We ran r2SCAN, against HSE06's band edges on Be on B's site in BiSiBO5 in P31 and found that its dopant acceptor level above the valence-band top is 1.17 eV and its defect's deepest level, from the nearer band edge is 1.17 eV.